r2SCAN+U gives Ba$_{6}$Co$_{5}$NbO$_{17}$ (space group P$\bar{4}$2m) an E$_{f}$ of -2.22 eV per atom. r2SCAN predicts that GdHS (space group P$\bar{6}$m2) has a maximum local moment m$_{max}$ of 6.84 μ_B, a magnetisation μ$_{0M}$ of 0.00 T and an energy by which FM order is favored over the best competing order of -4 meV per magnetic atom. HSE06 predicts that Ra2ThO4 (space group Pbam) has an E$_{f}$ of -3.07 eV per atom. r2SCANh predicts that CrF$_{3}$Tl (space group I4/mcm) has a calculated bandgap energy of 2.01 eV. PBE gives RbGd2SbS2 (space group P63/mmc) a magnetic moment of 0.00 μB/atom. r2SCAN predicts that CsRbO (space group P2/m) has a calculated density of 4.05 g/cm3, a decomposition energy (negative if stable) of 21 meV per atom and an atomization energy per atom of 2.49 eV per atom. r2SCAN predicts that SrRh2P2 (space group I4/mmm) has a shear modulus μ of 40 GPa and an elastic modulus of 106 GPa. r2SCAN predicts that LaMnSi$_{3}$ (space group I4mm) has an E$_{f}$ of -0.41 eV per atom.